Computed values

| compound | case | method | remark | shift of the electron barrier (positive if the effective work function rises) [eV] |
|---|---|---|---|---|
| H interstitial in a stack of amorphous ZrO2 between two TiN(001) electrodes with 5.2 more O per nm² | 2.0 Å from the electrode's outer plane at interface 1, 8.6×10¹³ per cm² | r²SCAN | one site in one model; only its sign was checked against measurements | -0.10 |
| C_N in TiN(111)/o-Hf0.5Zr0.5O2/TiN(111) (O excess of 5.6 nm⁻²) | 1.1 Å inside the electrode from interface 1, at a site bonded to 6 Ti, 6.3×10¹³ per cm² | r²SCAN | one site in one model; the oxide holds a little charge at the Fermi level; only its sign was checked against measurements | 0.00 |
| Si substituting for Hf in a stack of amorphous HfO2 sandwiched between TiN(001) electrodes, with 5.2 nm⁻² of excess O | 3.1 Å from the electrode's outer plane at interface 1, in the amorphous HfO2, at a site bonded to 1 N + 7 O, 8.6×10¹³ per cm² | HSE06 | one site in one model; the defect moves or rebonds away from this site; only its sign was checked against measurements | -0.18 |
| interstitial-type O defect in an electrode/dielectric/electrode stack of W(110) and amorphous HfO2 | 1.2 Å from the electrode's outer plane at interface 1, 8.8×10¹³ per cm² | r²SCAN | one site in one model; includes a wider rearrangement of the stack; only its sign was checked against measurements | 0.03 |
| Ti vacancy in a stack of monoclinic HfO2(001) between Ti3AlC(001) electrodes | 4.1 Å inside the electrode from interface 1, at a site bonded to 4 Al + 2 C, 7.5×10¹³ per cm² | PBEsol | one site in one model; the oxide holds a little charge at the Fermi level; only its sign was checked against measurements | 0.01 |
| F on O's site in a stack of amorphous SiO2 between TaN(001) electrodes with 4.0 more O per nm² | 2.5 Å from the electrode's outer plane at interface 1, at a site bonded to 1 Si + 1 Ta, 8.0×10¹³ per cm² | r²SCAN | one site in one model; only its sign was checked against measurements | -0.32 |
| an O vacancy in a stack of amorphous HfO2 between TaN(001) electrodes | 3.8 Å from the electrode's outer plane at interface 1, in the amorphous HfO2, at a site bonded to 3 Hf, 8.0×10¹³ per cm² | LAK | one site in one model; only its sign was checked against measurements | -0.02 |
| substitutional Mg_Al in the a-Al2O3-based stack between Mo(110) electrodes, O excess 6.2 nm⁻² | 2.5 Å from the electrode's outer plane at interface 1, at a site bonded to 5 O, 8.9×10¹³ per cm² | PBEsol | one site in one model; only its sign was checked against measurements | 0.30 |
| Nb on Hf's site in a stack of monoclinic HfO2(010) between Mo(110) electrodes with 5.6 more O per nm² | 3.2 Å from the electrode's outer plane at interface 1, in the monoclinic HfO2, at a site bonded to 7 O, 9.4×10¹³ per cm² | LAK | one site in one model; only its sign was checked against measurements | -0.15 |
| interstitial hydrogen in an m-HfO2(010) stack contacted on both sides by Pt(111) electrodes | 3.8 Å inside the electrode from interface 1, 9.4×10¹³ per cm² | PBEsol | one site in one model; only metastable here; only its sign was checked against measurements | 0.02 |
| F_i in an amorphous-SiO2 stack bounded by Mo(110) electrodes, with 1.8 more O atoms per nm² | 1.7 Å from the electrode's outer plane at interface 1, 8.9×10¹³ per cm² | HSE06 | one site in one model; includes a wider rearrangement of the stack; only its sign was checked against measurements | 0.03 |
| O on N's site in a stack of amorphous Ta2O5 between TiN(001) electrodes with 5.2 more O per nm² | in the electrode's outer plane at interface 1, at a site bonded to 5 Ti, 8.6×10¹³ per cm² | r²SCAN | one site in one model; only its sign was checked against measurements | -0.01 |
| an O vacancy in a stack of amorphous Al2O3 between TiN(001) electrodes | 3.5 Å from the electrode's outer plane at interface 2, in the amorphous Al2O3, at a site bonded to 3 Al, 8.6×10¹³ per cm² | HSE06 | one site in one model; another form of the defect shifts it differently; only its sign was checked against measurements | -0.08 |